DFT results

r2SCAN meta-GGA gives CuGa5S8 in C2 an elastic constant (C11) of 103 GPa, an elastic constant (C12) of 39.8 GPa, an elastic constant (C13) of 11.3 GPa, an elastic constant (C22) of 81.8 GPa, an elastic constant (C23) of 39.5 GPa and an elastic constant (C33) of 103 GPa. r²SCAN+U and HSE06 gives Cr8Fe3MgO16 in P-4m2 an elastic constant (C11) of 296 GPa, an elastic constant (C12) of 113 GPa, an elastic constant (C13) of 158 GPa, an elastic constant (C33) of 281 GPa, an elastic constant (C44) of 90.6 GPa and an elastic constant (C66) of 39.4 GPa. r²SCAN+rVV10 and r²SCAN predicts that AuBrF6 in P21 has an elastic constant (C11) of 28.3 GPa, an elastic constant (C12) of 11.7 GPa, an elastic constant (C13) of 9.4 GPa, an elastic constant (C22) of 31.2 GPa, an elastic constant (C23) of 11.0 GPa and an elastic constant (C33) of 33.3 GPa. r2SCAN meta-GGA gives Be2Si2As3P in C2 an elastic constant (C11) of 177 GPa, an elastic constant (C12) of 53.8 GPa, an elastic constant (C13) of 35.0 GPa, an elastic constant (C22) of 153 GPa, an elastic constant (C23) of 54.4 GPa and an elastic constant (C33) of 174 GPa. r²SCAN+U and HSE06 predicts that Mn3MgCuO8 in Cm has an elastic constant (C11) of 195 GPa, an elastic constant (C12) of 84.5 GPa, an elastic constant (C13) of 105 GPa, an elastic constant (C22) of 256 GPa, an elastic constant (C23) of 73.3 GPa and an elastic constant (C33) of 227 GPa. r2SCAN meta-GGA gives CaAsP in C2 an elastic constant (C46) of -5.2 GPa. r²SCAN+rVV10 and r²SCAN predicts that CH3NH3AsO2·H2O in P2_1 has an elastic constant (C11) of 25.6 GPa, an elastic constant (C12) of 19.0 GPa, an elastic constant (C13) of 17.3 GPa, an elastic constant (C22) of 56.7 GPa, an elastic constant (C23) of 16.5 GPa and an elastic constant (C33) of 28.6 GPa. r²SCAN+rVV10 and r²SCAN predicts that CdAg2SiTeSe3 in Cm has an elastic constant (C44) of 17.7 GPa, an elastic constant (C55) of 14.9 GPa, an elastic constant (C66) of 8.3 GPa, an elastic constant (C15) of 3.0 GPa, an elastic constant (C25) of 3.6 GPa and an elastic constant (C35) of 4.7 GPa.